Q: What does DFT (r2SCAN) give for BaSnHgO2Cl2 (Cm, No. 8)?
A: The calculated smallest direct gap is 2.974 eV.

Q: What does TASK give for Cd3STe2 (Imm2, No. 44) ((001) plane strained biaxially by -3%, remaining dimensions unchanged)?
A: The calculated smallest direct gap is 1.901 eV.